Computed values

| compound | symmetry | case | functional | remark | quadrupole coupling eQVzz/h of ²⁷Al [MHz] | field-gradient asymmetry η | net spin on the atom (in its Voronoi cell) [electrons] | net s spin on the atom (in its PAW sphere) [electrons] | net p spin on the atom (in its PAW sphere) [electrons] | net d spin on the atom (in its PAW sphere) [electrons] |
|---|---|---|---|---|---|---|---|---|---|---|
| theta-aluminium oxide | C2/m | defect pair of Mg replacing Al and F replacing O (MgAl–FO), charge -1, spin 1/2, on the O site with 3 Al at a mean 1.83 Å and the Al site with 6 O at a mean 1.93 Å, about C1 symmetry, nucleus: Al with 4 O at 1.74 to 1.84 Å, 2.63 Å from the atom with the most spin | hybrid DFT (HSE06) | this charge is never the stable one | -7.41 | 0.50 | 0.174 | 0.017 | 0.027 | 0.015 |
| w-aluminium nitride | - | defect pair of Hf replacing Al and C replacing N (HfAl–CN), charge -1, spin 1/2, about Cs symmetry, nucleus: Al with 4 N at 1.85 to 1.90 Å, 3.2 Å from the atom with the most spin, mean of 2 alike | hybrid DFT (HSE06) | - | 2.29 | 0.54 | 0.008 | 0.003 | 0.002 | 0.001 |